Computed values

Ba2SrTi3O9 (space group Cmmm, No. 65) (+1% biaxial strain in the (001) plane) was studied in PBEsol, where its largest Sr–ligand distance in the first coordination shell equals 2.819 Å and its lattice strain perpendicular to the (001) planes equals -0.647 %. BaSrTi2O6 (space group Amm2) was studied in PBE, where its largest Sr–ligand distance in the first coordination shell equals 3.063 Å. Within r2SCAN, Sr2Pd2In (space group C2/c, No. 15) (+0.8% uniaxial strain along [001]) is found to have a largest Sr–ligand distance in the first coordination shell of 3.888 Å. Within PBEsol, Sr2HfTiO6 (space group Amm2) (-3% uniaxial strain along [010]) is found to have a largest Sr–ligand distance in the first coordination shell of 3.122 Å and a mean ε_trans of 0.808 %. Within rev-vdW-DF2, Sr2Sn2As3Cl3 (space group Cm, No. 8) (-1.5% biaxial strain in the (100) plane) is found to have a largest Sr–ligand distance in the first coordination shell of 3.292 Å and a lattice strain perpendicular to the (100) planes of 1.382 %. Sr2ZrTiO6 (space group Pmm2) was studied in r2SCAN, where its largest Sr–ligand distance in the first coordination shell equals 3.158 Å. Within PBEsol, SRO (space group Imma, No. 74) (-1.5% biaxial strain in the (001) plane) is found to have a largest Sr–ligand distance in the first coordination shell of 2.536 Å and a lattice strain perpendicular to the (001) planes of 1.329 %. distrontium cuprate (space group Immm, No. 71) (+1.5% biaxial strain in the (001) plane) was studied in PBEsol, where its largest Sr–ligand distance in the first coordination shell equals 2.666 Å and its lattice strain perpendicular to the (001) planes equals -0.887 %. ordered Ba0.75Sr0.25Si2 (space group Cmmm, No. 65) was studied in PBEsol, where its largest Sr–ligand distance in the first coordination shell equals 3.426 Å. SrHfCu8Ge2 (space group Cmmm, No. 65) (-2.4% biaxial strain in the (010) plane) was studied in PBEsol, where its largest Sr–ligand distance in the first coordination shell equals 2.914 Å and its lattice strain perpendicular to the (010) planes equals 2.102 %. strontium iodide (space group Pnma, No. 62) was studied in PBE, where its largest Sr–ligand distance in the first coordination shell equals 3.510 Å. SrCaSi (space group Pnma, No. 62) (+2% biaxial strain in the (001) plane) was studied in r2SCAN, where its largest Sr–ligand distance in the first coordination shell equals 3.863 Å and its lattice strain perpendicular to the (001) planes equals -1.610 %.